Calculated properties

Crystal & Symmetry & Method & Result \\
\hline
PbNbTe2 & P-6m2 & r²SCAN+rVV10 & V/N 29.0 A^3/atom \\
orthorhombic Na3AsS4 (sodium thioarsenate) & Cmc21, no. 36 & r²SCAN & V/N 26.1 A^3/atom \\
rhombohedral Li12Zn3Al3Sn2 & R3m, no. 160 & r²SCAN & formation energy -0.28 eV/atom \\
CaBiI & P21/m & r²SCAN+rVV10 & calculated density 6.41 g/cc; atomization energy per atom 3.27 eV/atom; density of states at the Fermi level 0.082 per eV per atom \\